Computed values

- reaction of adsorbed cyclo[CH2CH2CHCHCH2CHCHCH] with adsorbed O to adsorbed cyclo[CCHCH2CH2CHCHCH2CH] and OH on Pt(111): harmonic transition-state theory on optB88-vdW//rev-vdW-DF2 (remark: the same calculation in rev-vdW-DF2 missed its lab check on barriers) lg(kf/s⁻¹) at 200 °C, site-normalised, unit coverages -2.7, lg(kf/s⁻¹) at 300 °C, site-normalised, unit coverages 0.0, lg(kf/s⁻¹) at 400 °C, site-normalised, unit coverages 2.0, lg(k_rev/s⁻¹) at 300 °C, site-normalised, unit coverages 0.7
- N2O* → N2* + O* on Ir(111) with 2.5 nm⁻² of preadsorbed N,N'-dimethylacetamidinate, 1.61 nm² cell, Me-amd: N,N'-dimethylacetamidinate: harmonic transition-state theory on RPBE//rev-vdW-DF2 log10 of the forward rate constant in s⁻¹ at 200 °C 12.7, log10 of the forward rate constant in s⁻¹ at 300 °C 12.8, log10 of the forward rate constant in s⁻¹ at 400 °C 12.8, lg(k_rev/s⁻¹) at 300 °C, site-normalised, unit coverages -4.5, base-10 logarithm of the reaction probability per incident gas molecule at 300 °C, if not blocked by the layer -3.5
- the reaction cyclo[CH(SiH)CHCHCHCH]* → cyclo[CH(Si)CHCHCHCH]* + H* on Si-terminated Mo5Si3(110): harmonic transition-state theory on r²SCAN+rVV10//rev-vdW-DF2 (remark: the same calculation in rev-vdW-DF2 missed its lab check on barriers) log10 of the forward rate constant in s⁻¹ at 200 °C 8.6, log10 of the forward rate constant in s⁻¹ at 300 °C 9.3, log10 of the forward rate constant in s⁻¹ at 400 °C 9.8, lg(k_rev/s⁻¹) at 300 °C, site-normalised, unit coverages 7.3
- reaction Hf(N(CH3)2)(NH2)(Cp)* → Hf(N(CH3)2)Cp(NH)* + H* on Hf/N-terminated HfN(100): harmonic transition-state theory on RPBE//rev-vdW-DF2 (remark: the barrier may be too low, as DFT didn't follow the whole path) log10 of the forward rate constant in s⁻¹ at 200 °C 5.7, log10 of the forward rate constant in s⁻¹ at 300 °C 6.9, log10 of the forward rate constant in s⁻¹ at 400 °C 7.8, lg(k_rev/s⁻¹) at 300 °C, site-normalised, unit coverages -0.3